Calculated properties

Compound & Space group & System & Method & Remark & Result & expt. \\
\hline
HgZn3S2Se2 & P3m1 & - & r²SCAN & - & lowest Γ-point phonon frequency excluding acoustic modes (imaginary reported as negative) 23.58 1/cm & - \\
barium iron tantalate & No. 225 & - & PBE+U & - & net magnetization 0.50 μ_B/atom & - \\
ZrNiSi4 & R-3m & - & MACE-MPA-0 (machine-learned potential) & - & bulk modulus B 107 GPa & - \\
titanium(III) orthophosphate & No. 63 & -1% biaxial strain parallel to (010) & r²SCAN & doubtful & DOS near E$_F$ (about ±0.4 eV) 0.203 states/eV per atom & - \\
GeSi$_3$O$_8$ & No. 12 & +1% biaxial strain parallel to (100) & PET-MAD-S 1.6 (machine-learned potential) & - & E(ε) − E(0) 2.936 meV per atom; average of the two in-plane principal stresses (tension taken as positive) 5.635 GPa & - \\
NbZr$_2$Hf$_2$N$_5$ & No. 139 & - & optB88-vdW & - & DOS near E$_F$ (about ±0.2 eV) 0.310 states/eV per atom & - \\
zirconium disulphide & - & two-dimensional crystal & LDA & - & lowest Γ-point phonon frequency excluding acoustic modes (imaginary reported as negative) 162.9 1/cm & - \\
Y$_2$C$_2$IBr & - & two-dimensional crystal & PBEsol & doubtful & work function φ 4.61 eV & - \\
Zr2S3Te & P3m1 & - & r²SCAN & - & DOS near E$_F$ (about ±0.2 eV) 0.417 states/eV per atom & - \\
Sr$_3$RbAsSe$_2$ & No. 123 & - & AM05 & - & DOS near E$_F$ (about ±0.2 eV) 0.241 states/eV per atom & - \\
β1-ZnNi & No. 123 & - & LDA & - & DOS near E$_F$ (about ±0.2 eV) 0.294 states/eV per atom; average Fermi velocity 7.550 10⁵ m/s & - \\
yttrium orthoscandate & No. 155 & - & PBE & - & computed E$_g$ 4.35 eV & YScO3 (phase not stated): band gap = 5.8 eV (film, co-sputtered on Ge) \\
AgPt & No. 187 & - & LDA & - & DOS near E$_F$ (about ±0.2 eV) 0.394 states/eV per atom; average Fermi velocity 8.653 10⁵ m/s & - \\
SnZrSe$_4$ & - & two-dimensional crystal, strained +0.8% along both in-plane axes & LDA & - & DOS near E$_F$ (about ±0.2 eV) 0.208 states/eV per atom; E(ε) − E(0) 1.143 meV per atom; mean normal membrane stress (tension positive) 0.587 N/m & - \\
AgF & - & sheet & PBEsol & - & average nearest-neighbour interatomic distance 2.357 Å; thickness t measured between outermost atomic centres 3.564 Å; unit-cell parameter a 3.123 Å; ⟨d⟩ from the Ag site to its 5 NNs 2.434 Å & - \\
BaPbZr2O6 & Pmm2 & - & PBE & doubtful & hole effective mass (harmonic mean over directions) 1.661 mₑ & - \\